First-principles data

At the r2SCAN on r2SCAN+rVV10 geometries level, a substrate-free Hf₀.₅Zr₀.₅O₂ film 8 cation layers thick, cut parallel to the (112) plane of the tetragonal P42/nmc crystal (alternating Hf/Zr planes, 2 Cl substituting for each of 1 O per 37 Å² per side, indexed to a 3.6 × 3.6 × 5.2 Å cell) (remark: not checked against measurements; the film left that phase as it relaxed, and what it became depends on the search) shows an excess energy per surface area (mean of both faces, relative to the crystal and free HCl and H2O at 0 K) of 0.382 J/m², an energy relative to the bulk monoclinic (P21/c) phase and free HCl and H2O at 0 K of 223.2 meV per cation and a magnitude of the difference between its faces' vacuum levels of 0.01 eV.
According to r2SCAN+rVV10, a freestanding (001)-oriented ZrO₂ thin film 2 cation layers thick, cut from the ferroelectric orthorhombic Pca2_1 phase (c as polar axis, both surfaces F-substituted, each with 2 × (2 F for one O) per 27 Å², P+ and P− faces as cut) (remark: not checked against measurements; the film left that phase as it relaxed, and what it became depends on the search) has an excess energy per surface area (mean of both faces, relative to the crystal and free HF and H2O at 0 K) of -1.441 J/m², an energy relative to the bulk monoclinic (P21/c) phase and free HF and H2O at 0 K of -1165.9 meV per cation and a vacuum level at the polarization's positive face minus that at its negative face of 0.00 eV.
At the PBEsol on r2SCAN+rVV10 geometries level, a free-standing cubic (P-43m) HfO₂(111) slab with 5 cation layers (surface loading of 4 H₂O for every 44 Å² of each face) (remark: not checked against measurements; the film left that phase as it relaxed, and what it became depends on the search) shows an excess energy per surface area (mean of both faces, relative to the crystal and free H2O at 0 K) of -0.478 J/m² and an energy relative to the bulk monoclinic (P21/c) phase and free H2O at 0 K of 23.3 meV per cation.